At the DFT-PBEsol level, Co5GaAl4 (space group P4/mmm) shows an elastic constant C33 of 303.7 GPa, an elastic constant C44 of 147.3 GPa, a Poisson's ratio (Hill average) of 0.255, a longitudinal speed of sound in a polycrystal of 7.083 km/s, a transverse speed of sound in a polycrystal of 4.063 km/s and an elastic Debye temperature of 599.1 K.
According to DFT-PBEsol, hexagonal C2GaNb3 (space group P6_3/mmc, No. 194) has an elastic constant C33 of 355.6 GPa, an elastic constant C44 of 156.4 GPa, a Poisson's ratio (Hill average) of 0.234, a longitudinal speed of sound in a polycrystal of 7.233 km/s, a transverse speed of sound in a polycrystal of 4.264 km/s and an elastic Debye temperature of 597.0 K.
At the hybrid DFT (HSE06) level, tetragonal IrRuSc4 (space group I422, No. 97) (at p = 4 GPa) shows an elastic constant C33 of 241.0 GPa, an elastic constant C44 of 14.31 GPa, a Poisson's ratio (Hill average) of 0.376, a longitudinal speed of sound in a polycrystal of 4.962 km/s, a transverse speed of sound in a polycrystal of 2.215 km/s and an elastic Debye temperature of 277.3 K.
At the hybrid DFT (HSE06) level, rhombohedral Ni2Si2TiZr (space group R3m, No. 160) (using the ZrTiPt2Si2 cell parameters) shows an elastic constant C33 of 162.3 GPa, an elastic constant C44 of 59.06 GPa, a Poisson's ratio (Hill average) of 0.172, a longitudinal speed of sound in a polycrystal of 5.715 km/s, a transverse speed of sound in a polycrystal of 3.598 km/s and an elastic Debye temperature of 452.2 K.
At the DFT-PBEsol level, rhombohedral C2In13 (space group R-3m, No. 166) shows an elastic constant C33 of 93.04 GPa, an elastic constant C44 of 12.74 GPa, a Poisson's ratio (Hill average) of 0.344, a longitudinal speed of sound in a polycrystal of 3.344 km/s, a transverse speed of sound in a polycrystal of 1.629 km/s and an elastic Debye temperature of 179.7 K.
According to SOGGA11, hexagonal Au2Ba (space group P6/mmm, No. 191) (using the BaGe2 cell parameters) has an elastic constant C33 of 45.75 GPa, an elastic constant C44 of 10.71 GPa and a Poisson's ratio (Hill average) of 0.435.
According to rev-vdW-DF2, OsO4 (space group I-42m) has an elastic constant C33 of 22.27 GPa, an elastic constant C44 of 10.22 GPa and a Poisson's ratio (Hill average) of 0.214.
At the r2SCAN+rVV10 level, trigonal LaMnO6Sb (space group P312, No. 149) shows an elastic constant C33 of 190.1 GPa, an elastic constant C44 of 62.54 GPa, a largest spin moment on one atom of 2.640 μB, an orbital moment of the most magnetic element of -0.018 μB, a Poisson's ratio (Hill average) of 0.326 and a longitudinal speed of sound in a polycrystal of 6.386 km/s.
At the hybrid DFT (HSE06) level, trigonal Nb10Sn7 (space group P-31m, No. 162) shows an elastic constant C33 of 128.5 GPa, an elastic constant C44 of 68.42 GPa, a Poisson's ratio (Hill average) of 0.303, a longitudinal speed of sound in a polycrystal of 4.827 km/s, a transverse speed of sound in a polycrystal of 2.567 km/s and an elastic Debye temperature of 317.5 K.
At the DFT-PBEsol level, rhombohedral Mo3W4 (space group R-3m, No. 166) shows an elastic constant C33 of 485.5 GPa, an elastic constant C44 of 157.2 GPa, a Poisson's ratio (Hill average) of 0.293, a longitudinal speed of sound in a polycrystal of 5.662 km/s, a transverse speed of sound in a polycrystal of 3.061 km/s and an elastic Debye temperature of 407.6 K.
According to optB88-vdW, tetragonal PbSrTe2 (space group P4/mmm, No. 123) has an elastic constant C33 of 102.1 GPa, an elastic constant C44 of 12.36 GPa, a Poisson's ratio (Hill average) of 0.265, a longitudinal speed of sound in a polycrystal of 3.305 km/s, a transverse speed of sound in a polycrystal of 1.869 km/s and an elastic Debye temperature of 186.8 K.
At the DFT (r2SCAN) level, Ca2LuPd7P3 (space group I-4m2) shows an elastic constant C33 of 189.5 GPa, an elastic constant C44 of 47.51 GPa, a Poisson's ratio (Hill average) of 0.337, a longitudinal speed of sound in a polycrystal of 4.837 km/s, a transverse speed of sound in a polycrystal of 2.400 km/s and an elastic Debye temperature of 309.5 K.
At the DFT-PBEsol level, tetragonal GeN4Y2Zn (space group I-42m, No. 121) shows an elastic constant C33 of 155.3 GPa, an elastic constant C44 of 25.09 GPa, a Poisson's ratio (Hill average) of 0.394, a longitudinal speed of sound in a polycrystal of 5.583 km/s, a transverse speed of sound in a polycrystal of 2.332 km/s and an elastic Debye temperature of 321.9 K.
According to DFT (r2SCAN), tetragonal Ba4CaO5 (space group I4/m, No. 87) (using the Sr4CaO5 cell parameters) has an elastic constant C33 of 178.6 GPa, an elastic constant C44 of 30.27 GPa, a Poisson's ratio (Hill average) of 0.333, a longitudinal speed of sound in a polycrystal of 5.329 km/s, a transverse speed of sound in a polycrystal of 2.669 km/s and an elastic Debye temperature of 349.4 K.
At the r2SCAN+D3(BJ) level, trigonal NbS5TeW2 (space group P3m1, No. 156) shows an elastic constant C33 of 54.59 GPa, an elastic constant C44 of 14.40 GPa and a Poisson's ratio (Hill average) of 0.234.
According to DFT (r2SCAN), hexagonal B6Hf2Mg (space group P6/mmm, No. 191) (using the MgTi2B6 cell parameters) has an elastic constant C33 of 603.6 GPa, an elastic constant C44 of 282.6 GPa, a Poisson's ratio (Hill average) of 0.171, a longitudinal speed of sound in a polycrystal of 8.641 km/s, a transverse speed of sound in a polycrystal of 5.445 km/s and an elastic Debye temperature of 864.5 K.
At the DFT (r2SCAN) level, rhombohedral Pt6Ta7 (space group R-3m, No. 166) shows an elastic constant C33 of 473.8 GPa, an elastic constant C44 of 98.90 GPa, a Poisson's ratio (Hill average) of 0.283, a longitudinal speed of sound in a polycrystal of 4.898 km/s, a transverse speed of sound in a polycrystal of 2.695 km/s and an elastic Debye temperature of 349.6 K.
According to DFT-PBEsol, tetragonal CuNi4Rh5 (space group P4/mmm, No. 123) has an elastic constant C33 of 312.7 GPa, an elastic constant C44 of 158.6 GPa, a Poisson's ratio (Hill average) of 0.311, a longitudinal speed of sound in a polycrystal of 5.996 km/s, a transverse speed of sound in a polycrystal of 3.143 km/s and an elastic Debye temperature of 455.6 K.
According to hybrid DFT (HSE06), TiPd2O6 (space group P-31m) (on the lattice of ZrPd2O6) has an elastic constant C33 of 211.2 GPa, an elastic constant C44 of 99.76 GPa, a Poisson's ratio (Hill average) of 0.245, a longitudinal speed of sound in a polycrystal of 6.997 km/s, a transverse speed of sound in a polycrystal of 4.064 km/s and an elastic Debye temperature of 600.8 K.
According to hybrid DFT (HSE06), rhombohedral Nb2RuTaW4 (space group R-3m, No. 166) has an elastic constant C33 of 451.6 GPa, an elastic constant C44 of 136.6 GPa, a Poisson's ratio (Hill average) of 0.301, a longitudinal speed of sound in a polycrystal of 5.362 km/s, a transverse speed of sound in a polycrystal of 2.859 km/s and an elastic Debye temperature of 375.9 K.
According to r2SCAN+D3(BJ), trigonal S6Sn2Zr (space group P-3m1, No. 164) (using the ZrSn2Se6 cell parameters) has an elastic constant C33 of 3.99 GPa, an elastic constant C44 of 5.57 GPa and a Poisson's ratio (Hill average) of 0.126.
At the DFT (LDA) level, tetragonal Ba2OSrTl (space group P4/mmm, No. 123) shows an elastic constant C33 of 80.96 GPa, an elastic constant C44 of 27.60 GPa, a Poisson's ratio (Hill average) of 0.265, a longitudinal speed of sound in a polycrystal of 3.409 km/s, a transverse speed of sound in a polycrystal of 1.928 km/s and an elastic Debye temperature of 207.5 K.
At the DFT (r2SCAN) level, tetragonal Ag2HfRh4Si (space group P4/mmm, No. 123) (using the HfRh4Zn2Si cell parameters) shows an elastic constant C33 of 315.4 GPa, an elastic constant C44 of 115.6 GPa, a Poisson's ratio (Hill average) of 0.394, a longitudinal speed of sound in a polycrystal of 5.471 km/s, a transverse speed of sound in a polycrystal of 2.287 km/s and an elastic Debye temperature of 320.2 K.
At the DFT-PBEsol level, tetragonal Cu2NiSn (space group P4/nmm, No. 129) shows an elastic constant C33 of 168.6 GPa, an elastic constant C44 of 74.79 GPa, a Poisson's ratio (Hill average) of 0.374, a longitudinal speed of sound in a polycrystal of 4.645 km/s, a transverse speed of sound in a polycrystal of 2.083 km/s and an elastic Debye temperature of 295.3 K.